AM05 gives Ca₄H₆BrCl in C2/m (ε_[010] = +3%, uniaxial) an orientationally averaged effective hole mass (harmonic average) of 0.212 mₑ.